formula, system, theory, remark, "Rice-Wang change in cleavage work per impurity atom (negative when embrittling), impurity left in place on cleavage [eV]"
Cr at the Σ11 (113)[1-10] symmetric tilt grain boundary in fcc Rh, one solute atom per 0.84 nm², DFT (PBEsol), only its sign in r2SCAN was checked against measurements, 0.43
F in the Σ5 (001) twist grain boundary of FCC Cu, area per solute atom of 0.64 nm², DFT (PBEsol), only its sign in r2SCAN was checked against measurements, -1.53